Calculated properties

| Compound | Symmetry | Method | Result |
|---|---|---|---|
| Gd2TiMoO8 | I-4, #82 | DFT (r2SCAN) | electron density of states mass 5.4 m_e; effective density of conduction states at 300 K 3.1e+20 per cm³; distance to the next conduction band of its spin 0.14 eV; distance to the conduction bottom of the other spin 0.02 eV; hole mass 4.9 m_e; hole density of states mass 10 m_e |
| RbRuAsO6 | P312, #149 | DFT (r2SCAN) | electron density of states mass 4.6 m_e; effective density of conduction states at 300 K 2.5e+20 per cm³; distance to the next conduction band 0.41 eV; hole mass 2.2 m_e; hole density of states mass 4.5 m_e; effective density of valence states at 300 K 2.4e+20 per cm³ |
| Ca4CoO6 | R-3c, #167 | r²SCAN+U | electron density of states mass 6.3 m_e; effective density of conduction states at 300 K 3.9e+20 per cm³; distance to the next conduction band of its spin 0.04 eV; hole mass 6.6 m_e; hole density of states mass 7.0 m_e; effective density of valence states at 300 K 4.6e+20 per cm³ |
| CrHP2O7·7H2O | P-1, #2 | r²SCAN+U+rVV10 | electron density of states mass 11 m_e; effective density of conduction states at 300 K 9.4e+20 per cm³; distance to the next conduction band of its spin 0.00 eV; distance to the conduction bottom of the other spin 0.56 eV; hole mass 33 m_e; hole density of states mass 12 m_e |